According to DFT-r2SCAN, TiW3 (C2/m, No. 12) has an average DOS within approximately ±0.2 eV of the Fermi level of 0.688 states/eV per atom.

At the SevenNet-0+D3(BJ) (machine-learned potential) level, Sn on the Sb site in In3As2Sb (I-4m2, No. 119) (1 in 5) shows a substitution energy of 0.31 eV.

At the DFT-HSE06 level, a neutral Y-on-Sc antisite (site 2 of 3) in YSc5N6 (P2/m, No. 10) (24-atom cell) shows a calculated largest spacing between adjacent energy levels near the Fermi level of 0.901 eV and a calculated energy separation between the highest filled and lowest empty states of 0.901 eV.

At the DFT-PBE level, Hf3ZrN4 (Pm-3m) shows an a-axis lattice constant of 4.558 Å.